Calculated properties

Calculations on CsKBi3 (Fmmm, no. 69) with PET-OMAD-S (machine-learned potential) yield a formation enthalpy of -0.29 eV/atom.